GGA-PBEsol gives Mg diffusion along the Σ11 (113)[1-10] symmetric tilt grain boundary in fcc Cu (remark: the same calculation in r2SCAN missed its lab check) an excess energy of Mg on a substitutional site over the most favorable Mg configuration there of 0.00 eV and an energy of the Mg–vacancy complex on Cu sites above the most stable Mg configuration there of 0.47 eV.